Computed values

With r2SCAN, we obtain for orthorhombic CuAu₂Ga₂ [Cmc2₁] an electron occupation of the 3d subshell per copper atom of 9.7, an occupied Cu 3d band center relative to the Fermi level of -3.21 eV, an electron occupation of the 5d subshell per gold atom of 9.6, an occupied Au 5d band center relative to the Fermi level of -5.47 eV, an electron occupation of the 4s subshell per gallium atom of 1.3 and an occupied Ga 4s band center relative to the Fermi level of -6.84 eV.